Calculated properties

## Ga₂Al₂NP₃ (Pm, no. 6), +4.5% shear deformation between [010] and [001]
DFT (PBE) results
nearest-neighbor distance averaged over all atoms: 2.154 Å
min. Al–1NN distance: 1.947 Å
longest Al bond length in the first coordination shell: 2.312 Å

## Mn₃Ir (P6₃/mmc, no. 194), +1.6% (11-20) biaxial strain, out-of-plane dimension fixed
DFT (PBEsol) results
nearest-neighbor distance averaged over all atoms: 2.445 Å
min. Mn–1NN distance: 2.404 Å
longest Mn bond length in the first coordination shell: 2.751 Å

## MoSeTe (P-6m2, no. 187), -4.5% (0001) biaxial strain, out-of-plane dimension fixed
r2SCAN+D3(BJ) results
nearest-neighbor distance averaged over all atoms: 2.594 Å
min. Te–1NN distance: 2.675 Å
longest Te bond length in the first coordination shell: 2.675 Å

## bismuth telluride, freestanding sheet, isotropic in-plane strain of +1%
DFT (PBEsol) results
nearest-neighbor distance averaged over all atoms: 3.085 Å
thickness between the outermost atoms: 7.425 Å
min. Bi–1NN distance: 3.048 Å
longest Bi bond length in the first coordination shell: 3.232 Å

## Mo₄S₄SeTe₃ (P3m1, no. 156), +4.5% shear deformation between [11-20] and [1-100]
PBE+D3(BJ) results
nearest-neighbor distance averaged over all atoms: 2.505 Å
min. Se–1NN distance: 2.520 Å
longest Se bond length in the first coordination shell: 2.555 Å

## Cd₈SSe₄Te₃ (P3m1, no. 156), +1% (0001) biaxial strain, out-of-plane dimension fixed
DFT (PBE) results
nearest-neighbor distance averaged over all atoms: 2.722 Å
min. Cd–1NN distance: 2.580 Å
longest Cd bond length in the first coordination shell: 2.884 Å

## ZrTiNbN3 (P3m1), +1.8% shear strain between [11-20] and [0001]
DFT (PBEsol) results
nearest-neighbor distance averaged over all atoms: 2.154 Å
min. Ti–1NN distance: 2.105 Å
longest Ti bond length in the first coordination shell: 2.170 Å

## spinel cadmium indate, +1.5% (001) biaxial strain, out-of-plane dimension fixed
DFT (PBEsol) results
nearest-neighbor distance averaged over all atoms: 2.196 Å
min. Cd–1NN distance: 2.223 Å
longest Cd bond length in the first coordination shell: 2.223 Å

## Cd₃SiGe₂N₆ (C2/m, no. 12), at the lattice parameters of Zn₃SiGe₂N₆
DFT (r2SCAN) results
nearest-neighbor distance averaged over all atoms: 1.994 Å
average nearest-neighbor distance at the 6-coordinate Cd site: 2.276 Å

## Ga₅AlAs₆ (Pm, no. 6), at the lattice parameters of Ga₅AlP₆
DFT (PBEsol) results
nearest-neighbor distance averaged over all atoms: 2.356 Å
average nearest-neighbor distance at the 4-coordinate As site: 2.357 Å

## TlGaSSe, sheet
DFT (PBE) results
nearest-neighbor distance averaged over all atoms: 2.560 Å
thickness between the outermost atoms: 5.100 Å
lattice parameter along the a axis: 3.892 Å
average nearest-neighbor distance at the 4-coordinate Tl site: 2.678 Å

## CdZnO₂ (P3m1, no. 156), at the lattice parameters of MgZnO₂
DFT (PBEsol) results
nearest-neighbor distance averaged over all atoms: 1.961 Å
average nearest-neighbor distance at the 4-coordinate Cd site: 2.064 Å

## 10H-SiC (P3m1), -3.6% uniaxial strain along [0001], other dimensions held
DFT (PBEsol) results
nearest-neighbor distance averaged over all atoms: 1.850 Å
min. C–1NN distance: 1.848 Å
longest C bond length in the first coordination shell: 1.875 Å

## In₂GaAlO₄ (P-31m, no. 162), -1.5% (0001) biaxial strain, out-of-plane dimension fixed
DFT (PBE) results
nearest-neighbor distance averaged over all atoms: 2.031 Å
min. In–1NN distance: 2.281 Å
longest In bond length in the first coordination shell: 2.284 Å

## In₂Ga₂AlP₅ (Cm, no. 8), +2% (010) biaxial strain, out-of-plane dimension fixed
DFT (PBEsol) results
nearest-neighbor distance averaged over all atoms: 2.425 Å
min. P–1NN distance: 2.377 Å
longest P bond length in the first coordination shell: 2.588 Å

## CsCl-type iron monoaluminide, +1.6% (001) biaxial strain, out-of-plane dimension fixed
DFT (PBE) results
nearest-neighbor distance averaged over all atoms: 2.515 Å
min. Al–1NN distance: 2.515 Å
longest Al bond length in the first coordination shell: 2.515 Å

## InAl₅N₆ (P3m1, no. 156), +3.6% shear deformation between [0001] and [11-20]
DFT (PBEsol) results
nearest-neighbor distance averaged over all atoms: 1.907 Å
min. N–1NN distance: 1.876 Å
longest N bond length in the first coordination shell: 2.062 Å

## HfTaC₂ (P2/m, no. 10), under uniaxial strain of +3.6% in the [100] direction, other dimensions fixed
DFT (PBE) results
nearest-neighbor distance averaged over all atoms: 2.283 Å
min. Hf–1NN distance: 2.304 Å
longest Hf bond length in the first coordination shell: 2.373 Å

## LaSc₂BO₆ (R32, no. 155), at the lattice parameters of LaIn₂BO₆
DFT (PBE) results
nearest-neighbor distance averaged over all atoms: 1.822 Å
average nearest-neighbor distance at the 6-coordinate Sc site: 2.234 Å

## KSnP (P63mc), on the lattice of KSnAs
DFT (r2SCAN) results
nearest-neighbor distance averaged over all atoms: 2.885 Å
average nearest-neighbor distance at the 3-coordinate P site: 2.690 Å

## indium monosulfide, freestanding sheet
DFT-LDA results
nearest-neighbor distance averaged over all atoms: 2.501 Å
thickness between the outermost atoms: 3.093 Å
lattice parameter along the a axis: 3.838 Å
cell length b: 10.85 Å
average nearest-neighbor distance at the 3-coordinate S site: 2.519 Å

## ScAlN₂ (P-3m1, no. 164), +5.4% shear deformation between [1-100] and [0001]
DFT (PBEsol) results
nearest-neighbor distance averaged over all atoms: 2.097 Å
min. Sc–1NN distance: 2.158 Å
longest Sc bond length in the first coordination shell: 2.240 Å

## Zr3Si5C8 (P-4), +1.5% biaxial strain in the (100) plane, other dimensions held
DFT-LDA results
nearest-neighbor distance averaged over all atoms: 1.958 Å
min. C–1NN distance: 1.903 Å
longest C bond length in the first coordination shell: 2.166 Å

## BiTaSe4 (Cm), +2% biaxial strain in the (100) plane, other dimensions held
PBE+D3(BJ) results
nearest-neighbor distance averaged over all atoms: 2.633 Å
min. Se–1NN distance: 2.500 Å
longest Se bond length in the first coordination shell: 2.967 Å

## Co₂PdPtNi₂ (P3m1, no. 156), under uniaxial strain of +1.6% in the [0001] direction, other dimensions fixed
DFT (PBEsol) results
nearest-neighbor distance averaged over all atoms: 2.492 Å
min. Pt–1NN distance: 2.607 Å
longest Pt bond length in the first coordination shell: 2.682 Å

## InScN₂ (P-4m2, no. 115), +1% (001) biaxial strain, out-of-plane dimension fixed
DFT (PBEsol) results
nearest-neighbor distance averaged over all atoms: 2.124 Å
min. In–1NN distance: 2.182 Å
longest In bond length in the first coordination shell: 2.182 Å

## Pb₂HfZrO₆ (P4/mmm, no. 123), at the lattice parameters of Pb₂HfTiO₆
DFT (PBEsol) results
nearest-neighbor distance averaged over all atoms: 2.170 Å
average nearest-neighbor distance at the 6-coordinate Zr site: 2.014 Å

## stannite-type silver zinc tin sulfide, +1.8% shear deformation between [110] and [001]
DFT (PBE) results
nearest-neighbor distance averaged over all atoms: 2.435 Å
min. Sn–1NN distance: 2.454 Å
longest Sn bond length in the first coordination shell: 2.461 Å

## SrBi2Ta2O9 (I4/mmm), -3% biaxial strain in the (001) plane, other dimensions held
DFT (r2SCAN) results
nearest-neighbor distance averaged over all atoms: 2.081 Å
min. O–1NN distance: 1.884 Å
longest O bond length in the first coordination shell: 2.273 Å

## ZrSn₂SSe₅, freestanding sheet
DFT (PBE) results
nearest-neighbor distance averaged over all atoms: 2.680 Å
thickness between the outermost atoms: 3.240 Å
lattice parameter along the a axis: 3.808 Å
cell length b: 19.96 Å
average nearest-neighbor distance at the 6-coordinate Zr site: 2.721 Å

## GeSi₃ (Pmc2₁, no. 26), +6.75% shear deformation between [001] and [100]
DFT (r2SCAN) results
nearest-neighbor distance averaged over all atoms: 2.350 Å
min. Ge–1NN distance: 2.375 Å
longest Ge bond length in the first coordination shell: 2.413 Å

## Cu₂AgSn (Fm-3m, no. 225), +3% shear deformation between [110] and [001]
DFT (r2SCAN) results
nearest-neighbor distance averaged over all atoms: 2.690 Å
min. Cu–1NN distance: 2.688 Å
longest Cu bond length in the first coordination shell: 2.773 Å